Within r²SCAN+rVV10, a (10-12) slab of Y2InSe (P6_3/mmc, #194) is found to have a work function of 2.95 eV.

The (310) surface of Fe3Co7 (C2/m) was studied in DFT-r2SCAN, where its γ_surf equals 2.69 J/m2.

orthorhombic magnesium tin nitride was studied in the study of doping limits (r²SCAN, against HSE06's band edges), where its n-type doping limit below the CBM equals -0.55 eV and its EF − EV at the p-type doping limit equals 1.16 eV.

TmAuMo2O8 (Pmmn, #59) was studied in DFT-HSE06, where its mass density equals 5.25 g/cc and its energy above the convex hull of competing phases equals 64 meV per atom.

A (011) slab of monazite lanthanum phosphate was studied in DFT-r2SCAN, where its ionization potential (IP) equals 7.21 eV.

Within DFT-r2SCAN, CoIr3 (P6_3/mmc, #194) is found to have a shear modulus G of 148 GPa and an E of 385 GPa.

chalcopyrite CdGeP2 (I-42d) was studied in DD-r²SCANH with spin-orbit coupling, where its calculated bandgap energy equals 1.70 eV. In experiments on CdGeP2 (I-42d), the band gap is 1.72 eV (chalcopyrite, 298 K, direct).

Within DFT-r2SCAN, a (010) slab of ZnAlAsSe (Pmm2, #25) is found to have a γ_surf of 0.57 J/m2.

Within DFT-PBEsol, Ti3AlB4 (P-6m2, #187) is found to have a bulk modulus B0 of 191 GPa.

La4SI5 (C2/m) was studied in r²SCAN+rVV10, where its formation energy from the elements equals -1.77 eV/atom.

Within DFT-r2SCAN, Mg2As2O7·2H2O (P2_1/c, #14) is found to have a shear modulus G of 38 GPa and an E of 93 GPa.

Within DFT-r2SCAN, a neutral vacant O site in SrPr2O4 (Pnma, #62) (μ_O at the O-rich limit) is found to have a ΔEf of 6.57 eV.

Within DFT-r2SCAN, interstitial Cl in ζ-Fe2N-type divanadium carbide is found to have a total magnetic moment of the cell with one extra Cl atom relative to the pristine cell of 0.00 μ_B.

Within DFT-r2SCAN, LaRh2Sn (P63/mmc) is found to have a formation energy from the elements of -0.76 eV/atom.

Within DFT-r2SCAN, Mn7InN2 (Fm-3m, #225) is found to have a volume of 12.9 A^3/atom.

Ti3Zn2O (P4_132, #213) was studied in DFT-r2SCAN, where its mass density equals 6.11 g/cc, its energy above the convex hull of competing phases equals -6 meV per atom, its atomization energy per atom equals 4.46 eV/atom and its DOS(EF) equals 0.65 per eV per atom.

Within HSE06, with the vacuum from r²SCAN, a (001) slab of Ra3Er2O5Br2 (I4/mmm, #139) (remark: 4f levels left out) is found to have an E_vac − EC (HSE06) of 1.56 eV and an ionization energy of the lowest-energy surface (HSE06) of 6.79 eV.

Within DFT-r2SCAN, Li2Ga3SbO8 (P4_332, #212) is found to have a clamped-ion permittivity ε∞ computed with the r2SCAN functional of 3.39.

Within PET-MAD, the (210) surface of ZrGe (Pnma) is found to have a non-dissociative H2 adsorption energy for structures optimised and evaluated with a machine-learning interatomic potential of -0.43 eV.

Ga7Nb8BO32 (Cm) was studied in r²SCANh, where its net magnetic moment μ equals 0.00 μ_B/atom.

Within DFT-r2SCAN, Hf2NbC3 (C2/c, #15) (NM calculation) is found to have a mass density of 11.19 g/cc, an atomization energy per atom of 7.95 eV/atom and a DOS(EF) of 0.245 per eV per atom.

The (12-30) surface of Hf3Te4 (P63/m) was studied in DFT-r2SCAN (remark: perhaps lowered by a distortion), where its γ_surf equals 0.69 J/m2.

Within DFT-r2SCAN, a dilute Ge solute in ZrMoN (P4/nmm) is found to have a solution energy of Ge of 1.08 eV, an enthalpy of dissolution per Ge atom at saturation of 1.70 eV and a ΔV per Ge atom of -1.1 Å3.

Sr8Pt7TiTe8O48 (P312, #149) was studied in r²SCANh, where its calculated SOC-corrected band gap equals 3.48 eV, its mass density equals 6.40 g/cc and its energy above the convex hull of competing phases equals -2 meV per atom.